Relaxed structures from a DFT study of AlH(CH3) adsorbed on Al/Sc-terminated Al3Sc(111) precovered with 8.6 CH3 per nm²

They can include metastable forms and reference structures, such as a clean host or a free molecule. Learned potentials proposed many of the starting structures, and made any amorphous part.

A slab (Al49C11H34Sc16), relaxed in rev-vdW-DF2 with the first 32 atoms held:
110
Lattice="11.5808 0 0 -5.7904 10.0292 0 0 0 25" pbc="T T F"
Sc 0 0 6
Al 2.895 0 6
Sc 5.79 0 6
Al 8.686 0 6
Al -1.448 2.507 6
Al 1.448 2.507 6
Al 4.343 2.507 6
Al 7.238 2.507 6
Sc -2.895 5.015 6
Al 0 5.015 6
Sc 2.895 5.015 6
Al 5.79 5.015 6
Al -4.343 7.522 6
Al -1.448 7.522 6
Al 1.448 7.522 6
Al 4.343 7.522 6
Al 1.448 0.836 8.364
Al 4.343 0.836 8.364
Al 7.238 0.836 8.364
Al 10.133 0.836 8.364
Sc 0 3.343 8.364
Al 2.895 3.343 8.364
Sc 5.79 3.343 8.364
Al 8.686 3.343 8.364
Al -1.448 5.85 8.364
Al 1.448 5.85 8.364
Al 4.343 5.85 8.364
Al 7.238 5.85 8.364
Sc -2.895 8.358 8.364
Al 0 8.358 8.364
Sc 2.895 8.358 8.364
Al 5.79 8.358 8.364
Al 0.016 1.628 10.705
Sc 2.899 1.677 10.742
Sc 8.653 1.671 10.725
Al -1.452 4.16 10.682
Al 1.403 4.178 10.745
Al 4.328 4.184 10.742
Al 7.232 4.204 10.729
Al 2.889 6.635 10.665
Al -2.872 6.69 10.722
Al -4.362 9.174 10.741
Al 4.335 9.191 10.746
Al 5.816 1.659 10.759
Sc -0.002 6.667 10.819
Sc 5.793 6.672 10.759
Al -1.419 9.227 10.757
Al 1.426 9.176 10.762
Al -1.436 2.536 12.881
Al 4.167 7.443 12.916
Al 3.033 0.009 13.037
Al 1.365 2.395 13.02
Al 4.334 2.688 13.005
Sc -2.838 5.04 13.049
Al 8.783 0.003 13.067
Sc 2.816 5.014 13.099
Al -1.508 7.498 13.081
Al -4.368 7.628 13.057
Al 1.45 7.669 13.127
Sc 5.836 0.072 13.217
Al 7.185 2.567 13.158
Al 0.04 4.965 13.241
Sc 5.785 10.019 13.161
Al 5.865 5.196 13.496
C 0.929 1.69 14.95
C 3.688 3.406 14.873
H 8.264 4.374 14.864
C 6.637 8.35 14.941
C 3.825 0.128 14.975
C 1.187 5.235 15.029
C -1.994 6.867 15.002
C 0.953 8.398 15.049
C 3.797 9.995 14.98
C 6.824 1.82 15.076
H 2.17 5.757 15.12
H -0.001 1.172 15.221
Al -1.838 3.656 15.162
H 3.695 4.465 15.178
H -2.886 6.235 15.168
H 4.793 9.619 15.241
H 2.82 2.938 15.344
H -4.863 9.39 15.29
H -1.065 9.62 15.309
H 3.84 1.119 15.436
H 5.949 1.224 15.379
H 0.743 2.689 15.37
H 4.572 3.023 15.402
H 5.718 7.914 15.353
H 1.051 9.441 15.384
H 9.492 0.933 15.495
H 1.739 1.249 15.543
H 6.634 2.801 15.538
H 0.523 5.946 15.535
H -2.228 7.803 15.525
H -4.124 7.86 15.481
H 1.827 7.906 15.506
H 0.072 7.971 15.539
H 3.15 9.273 15.493
H -2.772 9.6 15.475
H 7.693 1.396 15.593
C 5.88 5.398 15.558
H -1.18 6.397 15.566
H 1.255 4.357 15.687
H 6.786 5.915 15.897
H 5.013 5.957 15.946
H 5.88 4.421 16.06
C -1.528 3.378 17.086
H -0.763 2.622 17.311
H 9.11 3.068 17.565
H -1.219 4.326 17.558

A slab (Al49C11H34Sc16), relaxed in rev-vdW-DF2 with the first 32 atoms held:
110
Lattice="11.5808 0 0 -5.7904 10.0292 0 0 0 25" pbc="T T F"
Sc 0 0 6
Al 2.895 0 6
Sc 5.79 0 6
Al 8.686 0 6
Al -1.448 2.507 6
Al 1.448 2.507 6
Al 4.343 2.507 6
Al 7.238 2.507 6
Sc -2.895 5.015 6
Al 0 5.015 6
Sc 2.895 5.015 6
Al 5.79 5.015 6
Al -4.343 7.522 6
Al -1.448 7.522 6
Al 1.448 7.522 6
Al 4.343 7.522 6
Al 1.448 0.836 8.364
Al 4.343 0.836 8.364
Al 7.238 0.836 8.364
Al 10.133 0.836 8.364
Sc 0 3.343 8.364
Al 2.895 3.343 8.364
Sc 5.79 3.343 8.364
Al 8.686 3.343 8.364
Al -1.448 5.85 8.364
Al 1.448 5.85 8.364
Al 4.343 5.85 8.364
Al 7.238 5.85 8.364
Sc -2.895 8.358 8.364
Al 0 8.358 8.364
Sc 2.895 8.358 8.364
Al 5.79 8.358 8.364
Al 0.016 1.628 10.704
Sc 2.899 1.676 10.742
Sc 8.653 1.671 10.725
Al -1.451 4.16 10.682
Al 1.403 4.178 10.745
Al 4.328 4.184 10.742
Al 7.232 4.204 10.729
Al 2.889 6.634 10.665
Al -2.872 6.69 10.721
Al -4.362 9.174 10.741
Al 4.335 9.191 10.746
Al 5.816 1.659 10.759
Sc -0.002 6.667 10.819
Sc 5.793 6.672 10.759
Al -1.419 9.226 10.757
Al 1.426 9.175 10.762
Al -1.437 2.535 12.881
Al 4.167 7.442 12.916
Al 3.033 0.009 13.036
Al 1.364 2.394 13.019
Al 4.333 2.687 13.005
Sc -2.839 5.04 13.048
Al 8.783 0.002 13.067
Sc 2.815 5.013 13.099
Al -1.509 7.497 13.081
Al -4.368 7.627 13.057
Al 1.45 7.668 13.127
Sc 5.836 0.071 13.217
Al 7.185 2.567 13.157
Al 0.039 4.964 13.242
Sc 5.785 10.019 13.161
Al 5.864 5.194 13.495
C 0.929 1.687 14.949
C 3.688 3.404 14.873
H 8.263 4.37 14.862
C 6.636 8.348 14.941
C 3.824 0.126 14.975
C 1.187 5.234 15.03
C -1.995 6.866 15.002
C 0.953 8.397 15.049
C 3.798 9.994 14.979
C 6.824 1.817 15.074
H 2.17 5.756 15.12
H -0.003 1.175 15.224
Al -1.836 3.659 15.162
H 3.694 4.463 15.178
H -2.885 6.232 15.167
H 4.793 9.618 15.24
H 2.82 2.936 15.344
H -4.865 9.389 15.29
H -1.066 9.619 15.309
H 3.839 1.117 15.437
H 5.947 1.224 15.377
H 0.749 2.689 15.364
H 4.571 3.022 15.402
H 5.718 7.912 15.352
H 1.05 9.44 15.384
H 9.493 0.932 15.496
H 1.738 1.245 15.542
H 6.637 2.799 15.537
H 0.523 5.945 15.536
H -2.23 7.801 15.525
H -4.124 7.858 15.481
H 1.827 7.905 15.507
H 0.072 7.97 15.538
H 3.15 9.272 15.493
H -2.772 9.598 15.475
H 7.692 1.391 15.591
C 5.88 5.396 15.557
H -1.18 6.397 15.566
H 1.254 4.357 15.689
H 6.786 5.913 15.896
H 5.013 5.955 15.946
H 5.881 4.419 16.058
C -1.538 3.377 17.088
H -0.65 2.773 17.321
H 9.164 2.875 17.525
H -1.435 4.351 17.593

A slab (Al49C11H34Sc16), relaxed in rev-vdW-DF2 with the first 32 atoms held:
110
Lattice="11.5808 0 0 -5.7904 10.0292 0 0 0 25" pbc="T T F"
Sc 0 0 6
Al 2.895 0 6
Sc 5.79 0 6
Al 8.686 0 6
Al -1.448 2.507 6
Al 1.448 2.507 6
Al 4.343 2.507 6
Al 7.238 2.507 6
Sc -2.895 5.015 6
Al 0 5.015 6
Sc 2.895 5.015 6
Al 5.79 5.015 6
Al -4.343 7.522 6
Al -1.448 7.522 6
Al 1.448 7.522 6
Al 4.343 7.522 6
Al 1.448 0.836 8.364
Al 4.343 0.836 8.364
Al 7.238 0.836 8.364
Al 10.133 0.836 8.364
Sc 0 3.343 8.364
Al 2.895 3.343 8.364
Sc 5.79 3.343 8.364
Al 8.686 3.343 8.364
Al -1.448 5.85 8.364
Al 1.448 5.85 8.364
Al 4.343 5.85 8.364
Al 7.238 5.85 8.364
Sc -2.895 8.358 8.364
Al 0 8.358 8.364
Sc 2.895 8.358 8.364
Al 5.79 8.358 8.364
Al 5.762 1.647 10.736
Al -0.023 1.683 10.696
Sc 2.883 1.663 10.749
Al -1.439 4.186 10.745
Al 1.455 4.173 10.732
Al 4.314 4.209 10.735
Sc 0.022 6.724 10.712
Al 2.876 6.667 10.734
Sc 5.786 6.685 10.749
Al -4.353 9.2 10.716
Al -1.448 9.169 10.729
Al 1.433 9.237 10.741
Al 4.344 9.2 10.732
Sc 8.665 1.668 10.777
Al 7.258 4.167 10.774
Al -2.906 6.642 10.758
Al -0.015 5.056 12.911
Al -1.381 2.429 13.006
Al 4.41 2.412 13.008
Al 5.654 4.981 13.05
Al -4.251 7.412 13.035
Al 4.354 7.661 12.998
Al -3.07 9.986 13.019
Al 1.448 2.625 13.06
Al 7.231 2.596 13.101
Al 1.564 7.513 13.084
Al -1.41 7.586 13.059
Sc -0.08 10.011 13.141
Sc 5.781 10.021 13.082
Sc 2.879 5.019 13.187
Al 8.565 0.059 13.292
Sc -2.839 4.974 13.311
C 1.695 0.184 14.895
C 4.84 1.514 14.902
C 4.915 8.465 14.872
C 2.09 3.267 14.969
C 4.837 5.129 14.976
C 1.761 6.703 15.014
C -3.889 6.777 14.967
C -0.942 8.362 14.971
H 0.733 0.721 15.063
C 7.572 3.237 15.05
Al -0.878 3.797 15.081
H -1.994 4.989 15.115
H 5.823 1.089 15.166
H -3.061 6.09 15.245
H 4.842 9.532 15.152
H 1.945 4.29 15.345
H 7.705 4.29 15.345
H 3.933 4.596 15.301
H -0.013 8.884 15.274
C 8.269 0.187 15.355
H 2.4 0.856 15.39
H 4.1 0.911 15.436
H 4.867 2.487 15.413
H 2.991 2.858 15.438
H 2.642 6.144 15.363
H 4.805 6.123 15.433
H 0.868 6.182 15.389
H -0.84 7.371 15.444
H 4.047 8.033 15.389
H 5.803 8.063 15.366
H 1.271 2.72 15.46
H 8.38 2.677 15.533
H 5.631 4.579 15.5
H 6.815 6.417 15.514
H -3.541 7.693 15.463
H -1.776 8.863 15.48
H -4.147 9.31 15.513
H 6.648 2.946 15.564
H 1.832 7.646 15.575
H 7.345 0.637 15.737
H 9.087 0.816 15.746
H 2.573 9.242 15.846
C -0.53 3.415 16.992
H -0.109 2.415 17.18
H 0.159 4.154 17.431
H -1.487 3.485 17.535

A slab (Al49C11H34Sc16), relaxed in rev-vdW-DF2 with the first 32 atoms held:
110
Lattice="11.5808 0 0 -5.7904 10.0292 0 0 0 25" pbc="T T F"
Sc 0 0 6
Al 2.895 0 6
Sc 5.79 0 6
Al 8.686 0 6
Al -1.448 2.507 6
Al 1.448 2.507 6
Al 4.343 2.507 6
Al 7.238 2.507 6
Sc -2.895 5.015 6
Al 0 5.015 6
Sc 2.895 5.015 6
Al 5.79 5.015 6
Al -4.343 7.522 6
Al -1.448 7.522 6
Al 1.448 7.522 6
Al 4.343 7.522 6
Al 1.448 0.836 8.364
Al 4.343 0.836 8.364
Al 7.238 0.836 8.364
Al 10.133 0.836 8.364
Sc 0 3.343 8.364
Al 2.895 3.343 8.364
Sc 5.79 3.343 8.364
Al 8.686 3.343 8.364
Al -1.448 5.85 8.364
Al 1.448 5.85 8.364
Al 4.343 5.85 8.364
Al 7.238 5.85 8.364
Sc -2.895 8.358 8.364
Al 0 8.358 8.364
Sc 2.895 8.358 8.364
Al 5.79 8.358 8.364
Al -0.006 1.668 10.735
Sc 8.679 1.669 10.75
Al -1.462 4.2 10.729
Al 4.327 4.217 10.732
Al 7.27 4.186 10.735
Al -2.916 6.684 10.736
Sc 0.012 6.652 10.714
Al 2.867 6.695 10.741
Al -4.328 9.205 10.694
Al -1.448 9.183 10.738
Al 4.351 9.196 10.716
Sc 2.897 1.688 10.766
Al 5.766 1.662 10.772
Al 1.481 4.167 10.75
Sc 5.782 6.698 10.751
Al 1.407 9.221 10.751
Al -1.425 7.521 12.898
Al -1.354 2.43 13.005
Al 7.268 2.64 13.041
Al 5.652 5.007 13.01
Al 4.378 7.69 13.02
Al -3.015 10.016 12.997
Al 2.739 10.003 13.04
Sc 11.563 0.012 13.086
Al 4.411 2.466 13.095
Al -0.099 4.927 13.07
Al -4.262 7.468 13.066
Al 1.474 7.458 13.071
Al 1.526 2.579 13.216
Sc 8.676 5.027 13.191
Sc 2.894 5.076 13.155
Sc -0.071 10 13.303
C 10.659 1.549 14.882
C 4.684 5.092 14.908
C 5.082 8.478 14.897
C 4.788 1.852 15.048
C 7.793 3.283 14.971
C -0.895 5.17 15.001
C 7.564 6.605 14.979
C 1.901 6.669 14.985
C 2.009 10.025 14.973
Al -2.084 8.909 15.076
H 6.026 9.046 15.067
H -0.479 9.231 15.091
H 0.045 1.086 15.158
H 3.825 4.461 15.182
H 5.624 1.202 15.348
C 1.808 2.849 15.267
H 7.765 4.332 15.297
H 1.899 5.605 15.289
H -3.06 6.211 15.35
H 0.995 9.666 15.252
H 9.873 0.977 15.382
H -0.868 2.519 15.395
H 8.676 2.826 15.43
H 5.513 4.579 15.416
H -1.809 4.675 15.365
H 4.54 6.038 15.439
H -0.908 6.206 15.373
H 5.316 7.534 15.396
H 7.942 0.934 15.519
H 3.892 1.445 15.532
H 6.925 2.855 15.491
H 6.759 6.033 15.451
H 0.993 7.071 15.464
H 2.753 7.146 15.488
H -4.075 7.587 15.473
H 4.323 8.972 15.514
H 2.618 9.257 15.467
H 1.972 1.824 15.64
H 5.006 2.799 15.558
H -0.1 4.652 15.556
H 2.642 3.437 15.667
H 0.906 3.219 15.763
C -2.565 8.809 16.994
H -3.639 8.948 17.193
H -2.268 7.842 17.431
H -2.018 9.602 17.528

A slab (Al48C10H30Sc16), relaxed in rev-vdW-DF2 with the first 32 atoms held:
104
Lattice="11.5808 0 0 -5.7904 10.0292 0 0 0 25" pbc="T T F"
Sc 0 0 6
Al 2.895 0 6
Sc 5.79 0 6
Al 8.686 0 6
Al -1.448 2.507 6
Al 1.448 2.507 6
Al 4.343 2.507 6
Al 7.238 2.507 6
Sc -2.895 5.015 6
Al 0 5.015 6
Sc 2.895 5.015 6
Al 5.79 5.015 6
Al -4.343 7.522 6
Al -1.448 7.522 6
Al 1.448 7.522 6
Al 4.343 7.522 6
Al 1.448 0.836 8.364
Al 4.343 0.836 8.364
Al 7.238 0.836 8.364
Al 10.133 0.836 8.364
Sc 0 3.343 8.364
Al 2.895 3.343 8.364
Sc 5.79 3.343 8.364
Al 8.686 3.343 8.364
Al -1.448 5.85 8.364
Al 1.448 5.85 8.364
Al 4.343 5.85 8.364
Al 7.238 5.85 8.364
Sc -2.895 8.358 8.364
Al 0 8.358 8.364
Sc 2.895 8.358 8.364
Al 5.79 8.358 8.364
Al -0.002 1.65 10.748
Sc 8.671 1.671 10.739
Al -1.466 4.162 10.654
Al 1.418 4.173 10.734
Al 4.333 4.171 10.749
Al 7.231 4.202 10.722
Al 2.902 6.639 10.67
Al -2.874 6.686 10.697
Al -4.372 9.179 10.747
Al -1.416 9.228 10.748
Al 4.332 9.19 10.749
Sc 2.904 1.665 10.764
Al 5.831 1.664 10.774
Sc 0.003 6.665 10.79
Sc 5.799 6.669 10.758
Al 1.424 9.177 10.76
Al 4.174 7.432 12.932
Al 1.353 2.381 13.047
Al -1.489 2.681 12.97
Al 4.338 2.66 13.027
Sc -2.859 5.085 13.02
Al -1.535 7.456 13.024
Al 0.084 4.911 13.111
Sc 2.842 4.993 13.095
Al -4.379 7.626 13.055
Al 1.449 7.649 13.117
Al -2.766 9.996 13.079
Al 2.989 10.027 13.057
Sc 5.824 0.05 13.229
Al 7.232 2.556 13.189
Sc 5.763 10.005 13.169
Al 5.855 5.139 13.406
C 3.681 3.384 14.895
C 1.142 5.184 14.943
C -2.046 6.426 14.884
C 3.783 0.023 15.028
C 9.59 0.027 14.976
C 0.842 1.72 14.959
C 0.925 8.313 15.05
C 6.662 8.311 14.963
C 6.822 1.763 15.083
H 2.104 5.725 15.095
H -3.064 6.027 15.075
H -0.001 1.058 15.195
H 3.706 4.446 15.198
H -4.872 9.355 15.307
H 4.705 9.521 15.292
H -1.051 9.597 15.328
H 5.899 1.236 15.376
H 0.481 2.666 15.389
H 2.795 2.937 15.352
H 4.546 2.973 15.434
H -1.352 5.727 15.368
H 0.438 5.869 15.427
H 5.76 7.848 15.383
H 0.944 9.36 15.389
H 3.722 0.995 15.533
H 9.602 1.021 15.451
C 6 5.296 15.476
H -2.029 7.345 15.492
H -4.073 7.85 15.494
H 0.06 7.834 15.525
H 1.82 7.878 15.525
H -2.743 9.398 15.52
H 3.014 9.468 15.47
H 7.66 1.284 15.599
H 1.683 1.365 15.57
H 6.704 2.749 15.557
H 1.19 4.292 15.58
H 6.928 5.745 15.852
H 5.173 5.915 15.86
H 5.912 4.321 15.969
